DFT results

1. Zn2NiTa2O8 (C2/c): r2SCAN+U local magnetic moment on Ni 1.72 μB
2. Eu1 Na1 O2 (C2/c, No. 15): HSE06 calculated E_g 3.1 eV
3. Ac1 K2 O6 Re1 (Fm-3m, No. 225): r²SCAN average K Bader charge 0.87 e, average Ac Bader charge 2.30 e, average Re Bader charge 3.17 e, average O Bader charge -1.20 e
4. La3Mg3Ir2In (P-62m): r²SCAN 5d orbital population per La atom (occupied states) 2.4, DOS-weighted average of E − E_F over occupied La 5d states -2.19 eV, 4f orbital population per La atom (occupied states) 0.2, DOS-weighted average of E − E_F over occupied La 4f states -1.57 eV, 5d orbital population per Ir atom (occupied states) 8.2, DOS-weighted average of E − E_F over occupied Ir 5d states -2.19 eV